Simulation summary

bare Si(100), with buckled dimers (p(2×2)) versus methylated amorphous SiO2 (a model of SiOCH), with 2.8 Si-CH3 and 1.4 OH per nm², initial uptake of GeCl4 with no inhibitor, precursor pressure of 10 Pa
functional: transition-state theory on HSE06-D3(BJ)//r2SCAN+rVV10 (no better than guessing on published processes)
remark: r2SCAN+rVV10 missed its lab check on sticking probabilities; first steps on ideal surfaces, not a film's selectivity; one patch of a glass that a learned potential made; the slab may have a lower form; this approach missed its lab check on selectivity; uptake on bare Si may be too low
log₁₀ of the uptake rate on bare Si relative to that on SiOCH (T = 400 °C): 8.1
log₁₀ of the uptake rate on bare Si relative to that on SiOCH (T = 500 °C): 7.3
log₁₀ of the uptake rate on bare Si relative to that on SiOCH (T = 600 °C): 6.6